With RPBE on rescaled r2SCAN geometries, we obtain for Ar at a vacancy trap on the Al sublattice of CuAl2 (copper dialuminide) (space group I4/mcm) (remark: not checked against measurements; the small cell strains the interstitial, raising its energy) a log₁₀ cv for 50% Ar trapping at 100 °C (cv in vacancies per host atom) of -32.5, a log₁₀ cv for 50% Ar trapping at 400 °C (cv in vacancies per host atom) of -18.2 and a log₁₀ cv for 50% Ar trapping at 800 °C (cv in vacancies per host atom) of -11.5.
With DFT-r2SCAN, we obtain for Ar at a vacancy trap on the N sublattice of TiN (titanium nitride) (space group Fm-3m) (remark: not checked against measurements; the small cell strains the interstitial, raising its energy) a log₁₀ cv for 50% Ar trapping at 100 °C (cv in vacancies per host atom) of -88.4, a log₁₀ cv for 50% Ar trapping at 400 °C (cv in vacancies per host atom) of -48.6 and a log₁₀ cv for 50% Ar trapping at 800 °C (cv in vacancies per host atom) of -30.1.